Crystal; Symmetry; Functional; Result
tetragonal RhCu2Zn intermetallic; I-4m2; r²SCAN; "unscreened Drude ħω_p 5.82 eV; lowest of the three principal unscreened plasma energies 5.39 eV; lowest volume plasmon energy Ep 11.70 eV; localised surface plasmon Q factor (−ε1/ε2) for 633 nm light 0.22; absorptance averaged over the solar spectrum in the opaque limit 38 %; daylight transmittance of a 10 nm film 24 %"
orthorhombic palladium platinum copper antimonide (Pd2Pt7CuSb2); Cmmm; r²SCAN; "unscreened Drude ħω_p 3.32 eV; lowest of the three principal unscreened plasma energies 3.13 eV; localised surface plasmon Q factor (−ε1/ε2) for 633 nm light 0.24; absorptance averaged over the solar spectrum in the opaque limit 33 %; daylight transmittance of a 10 nm film 17 %; spectral extent of optical hyperbolicity 0.00 eV"
Nb2Ga3; P4/m; r²SCAN; "unscreened Drude ħω_p 3.37 eV; lowest of the three principal unscreened plasma energies 3.29 eV; lowest volume plasmon energy Ep 17.94 eV; absorptance averaged over the solar spectrum in the opaque limit 44 %; daylight transmittance of a 10 nm film 24 %; spectral extent of optical hyperbolicity 0.00 eV"
rhombohedral Y8GaTe4S3; R-3m; r²SCAN+rVV10; "unscreened Drude ħω_p 2.45 eV; lowest of the three principal unscreened plasma energies 1.54 eV; lowest volume plasmon energy Ep 16.34 eV; localised surface plasmon Q factor (−ε1/ε2) for 633 nm light 0.08; absorptance averaged over the solar spectrum in the opaque limit 56 %; daylight transmittance of a 10 nm film 52 %"
orthorhombic praseodymium palladium silicide (PrPd2Si); Pnma; r²SCAN; "unscreened Drude ħω_p 2.38 eV; lowest of the three principal unscreened plasma energies 1.71 eV; lowest volume plasmon energy Ep 13.87 eV; localised surface plasmon Q factor (−ε1/ε2) for 633 nm light 0.02; absorptance averaged over the solar spectrum in the opaque limit 46 %; daylight transmittance of a 10 nm film 25 %"
LaNiIr; Imma; r²SCAN; "unscreened Drude ħω_p 3.48 eV; lowest of the three principal unscreened plasma energies 3.05 eV; lowest volume plasmon energy Ep 12.82 eV; localised surface plasmon Q factor (−ε1/ε2) for 633 nm light 0.27; absorptance averaged over the solar spectrum in the opaque limit 40 %; daylight transmittance of a 10 nm film 24 %"
orthorhombic Ru5GaAl6 intermetallic; Immm; r²SCAN; "unscreened Drude ħω_p 3.45 eV; lowest of the three principal unscreened plasma energies 2.64 eV; lowest volume plasmon energy Ep 22.53 eV; absorptance averaged over the solar spectrum in the opaque limit 47 %; daylight transmittance of a 10 nm film 26 %; spectral extent of optical hyperbolicity 0.00 eV"
tetragonal magnesium rhodium silicide (MgRh2Si); P4/mmm; r²SCAN; "unscreened Drude ħω_p 4.91 eV; lowest of the three principal unscreened plasma energies 4.75 eV; lowest volume plasmon energy Ep 19.12 eV; localised surface plasmon Q factor (−ε1/ε2) for 633 nm light 0.01; absorptance averaged over the solar spectrum in the opaque limit 45 %; daylight transmittance of a 10 nm film 29 %"
cubic YRhPtIn intermetallic; F-43m; r²SCAN; "unscreened Drude ħω_p 5.87 eV; lowest volume plasmon energy Ep 12.70 eV; localised surface plasmon Q factor (−ε1/ε2) for 633 nm light 0.22; absorptance averaged over the solar spectrum in the opaque limit 39 %; daylight transmittance of a 10 nm film 38 %; mean interband ε″ (800–2500 nm) 20"
Y6Si2AsTe3; C2/m; r²SCAN+rVV10; "unscreened Drude ħω_p 3.04 eV; lowest of the three principal unscreened plasma energies 2.71 eV; lowest volume plasmon energy Ep 0.79 eV; interband absorption edge 0.78 eV; width of the transparency window above the plasmon 0.00 eV; absorptance averaged over the solar spectrum in the opaque limit 63 %"
V2GeC MAX phase; -; r²SCAN; "unscreened Drude ħω_p 4.16 eV; lowest of the three principal unscreened plasma energies 4.06 eV; localised surface plasmon Q factor (−ε1/ε2) for 633 nm light 0.01; absorptance averaged over the solar spectrum in the opaque limit 44 %; daylight transmittance of a 10 nm film 29 %; mean interband ε″ (800–2500 nm) 41"
tetragonal La3MgPd12 intermetallic; P4/mmm; r²SCAN; "unscreened Drude ħω_p 3.73 eV; lowest of the three principal unscreened plasma energies 3.03 eV; lowest volume plasmon energy Ep 9.87 eV; absorptance averaged over the solar spectrum in the opaque limit 52 %; daylight transmittance of a 10 nm film 23 %; spectral extent of optical hyperbolicity 0.00 eV"
orthorhombic barium telluride (BaTe3); Pmma; r²SCAN+rVV10; "unscreened Drude ħω_p 1.83 eV; lowest of the three principal unscreened plasma energies 0.19 eV; lowest volume plasmon energy Ep 12.82 eV; localised surface plasmon Q factor (−ε1/ε2) for 633 nm light 0.08; absorptance averaged over the solar spectrum in the opaque limit 54 %; daylight transmittance of a 10 nm film 50 %"
Zr9Mo4Co; P63/mmc; r²SCAN; "unscreened Drude ħω_p 2.01 eV; lowest of the three principal unscreened plasma energies 1.93 eV; lowest volume plasmon energy Ep 18.98 eV; localised surface plasmon Q factor (−ε1/ε2) for 633 nm light 0.13; absorptance averaged over the solar spectrum in the opaque limit 36 %; daylight transmittance of a 10 nm film 17 %"
Pd4Zn3Si; I4/mmm; r²SCAN; "unscreened Drude ħω_p 6.92 eV; lowest of the three principal unscreened plasma energies 6.57 eV; lowest volume plasmon energy Ep 16.21 eV; localised surface plasmon Q factor (−ε1/ε2) for 633 nm light 1.4; absorptance averaged over the solar spectrum in the opaque limit 29 %; daylight transmittance of a 10 nm film 54 %"
rhombohedral calcium lanthanum telluride (CaLaTe2); R-3m; r²SCAN+rVV10; "unscreened Drude ħω_p 3.62 eV; lowest of the three principal unscreened plasma energies 3.16 eV; lowest volume plasmon energy Ep 1.33 eV; width of the transparency window above the plasmon 0.00 eV; absorptance averaged over the solar spectrum in the opaque limit 67 %; daylight transmittance of a 10 nm film 81 %"